| formula | system | method | remark | residual resistivity [μΩ-cm] |
|---|---|---|---|---|
| amorphous solid Ta72C18N10 | melt-quenched, atoms at rest | PBEsol + Kubo-Greenwood | the same calculation in r2SCAN missed its lab check on glasses; a learned potential made the glass | 182 |